La2AuAl3 (space group P6_3/mmc) by r2SCAN → volume-normalized absorption cross section of a small nanosphere in water (400–700 nm) 14 μm²/μm³, volume-normalized absorption cross section of a small nanosphere in water (700–1350 nm) 4.7 μm²/μm³
tin sesquisulfide (space group P2_1/m) by HSE06 → computed band gap 0.95 eV; vs experiment: Sn2S3 (Pnma): band gap = 1.09 eV